Simulation summary

r2SCAN meta-GGA predicts that LaMg2Pt4Al in R-3m has an absorptive part of the interband relative permittivity at 0.5 eV of 73, an absorptive part of the interband relative permittivity at 0.75 eV of 58, an absorptive part of the interband relative permittivity at 1 eV of 48, an absorptive part of the interband relative permittivity at 1.25 eV of 41, an absorptive part of the interband relative permittivity at 1.5 eV of 35 and an absorptive part of the interband relative permittivity at 2 eV of 18.

r2SCAN meta-GGA predicts that K2PtC4N4I2 in P21/c has an elastic stiffness C11 of 26.7 GPa, an elastic stiffness C12 of 6.5 GPa, an elastic stiffness C13 of 12.6 GPa, an elastic stiffness C22 of 14.7 GPa, an elastic stiffness C23 of 6.8 GPa and an elastic stiffness C33 of 30.4 GPa.